Simulation summary

With HSE06 on r2SCAN geometries, we obtain for a Zn atom (neighbours O at 1.91, 1.92 and 1.95 Å; H at 1.77 Å; nearest metal Zn at 2.90 Å; 1.69 Å from the defect) at an O vacancy holding one H (charge -1; as H on metal; the missing O was bonded to 1 In and 3 Zn; nearest metals Zn at 1.7 Å, In at 2.0 Å, Zn at 2.3 Å, Zn at 3.1 Å and Zn at 3.2 Å) in amorphous InGaZnO4 of low density (4.75 g/cm³) (remark: such values missed their lab check; a learned potential made the glass; it may ionize in a larger cell; metals trap two of the electrons, and in HSE06 such forms are almost never as stable as charge +1) a quadrupole coupling C_Q of ⁶⁷Zn of 22.2 MHz and a field-gradient asymmetry η of 0.36.